Simulation summary

P4132 Mo3Al2C(100) on P213 RuGe(100)
functional: r²SCAN+rVV10
remark: this method failed a lab check: work of separation
work of separation W_sep: 4.00 J/m²

Fm-3m ZrN(100) on Pnma CaSc2O4(001)
functional: r²SCAN+rVV10
remark: this method failed a lab check: work of separation
work of separation W_sep: 1.69 J/m²

orthorhombic Bi2S3(100) on an α-SrBr2(001) substrate
functional: r²SCAN+rVV10
work of separation W_sep: 0.43 J/m²
closest atomic contact across the interface: 3.06 Å
interfacial dipole: -0.36 eV

tetragonal InGaP2(100) [zincblende (110)] on a tetragonal ZnSiAs2(110) substrate
functional: r²SCAN+rVV10
ideal work of separation: 1.87 J/m²
minimum atom–atom separation across the interface: 2.27 Å
interfacial dipole: 0.11 eV

tetragonal ZnGa2Te4(100) on a cubic Y3Al5O12(100) substrate
functional: r²SCAN+rVV10
work of separation W_sep: 0.57 J/m²
closest atomic contact across the interface: 1.76 Å
interfacial dipole: 0.39 eV

Ag(001) on ScPO4(100) (zircon structure)
functional: r²SCAN+rVV10
remark: this method failed a lab check: a work of adhesion's change between two substrates
work of separation W_sep: 0.55 J/m²
work of adhesion (capped at twice the metal surface energy): 0.55 J/m²
wetting angle: 125 °

Pmn21 Ag3AsS4(110) on Fm-3m K2PtCl6(100)
functional: r²SCAN+rVV10
work of separation W_sep: 0.17 J/m²
closest atomic contact across the interface: 2.83 Å
interfacial dipole: 0.27 eV

body-centered cubic W(100) on a monoclinic InTaO4(010) substrate
functional: r²SCAN+rVV10
remark: this method failed a lab check: work of separation
work of separation W_sep: 2.92 J/m²

tetragonal BaNb4O6(001) on a hexagonal BeO(10-10) substrate
functional: r²SCAN+rVV10
remark: this method failed a lab check: work of separation
work of separation W_sep: 1.53 J/m²

Fm-3m Rh2P(100) on P4/nmm CaHI(001)
functional: r²SCAN+rVV10
remark: this method failed a lab check: work of separation
work of separation W_sep: 1.03 J/m²

orthorhombic PtGe(011) on an orthorhombic Pb3O4(110) substrate
functional: r²SCAN+rVV10
remark: this method failed a lab check: work of separation
work of separation W_sep: 1.21 J/m²

P21/m HfSe3(001) on I-42m Ag2BaGeS4(110)
functional: r²SCAN+rVV10
work of separation W_sep: 0.44 J/m²
closest atomic contact across the interface: 2.78 Å
interfacial dipole: 0.93 eV